{"formula": "MoTiCa2O6", "sg": "P-1", "xc": "r²SCAN+U and HSE06", "highest longitudinal-optic (LO) polar mode frequency [cm⁻¹]": 744}
{"formula": "LaNiIrO6", "sg": "P312", "xc": "r²SCAN+U and HSE06", "highest longitudinal-optic (LO) polar mode frequency [cm⁻¹]": 699}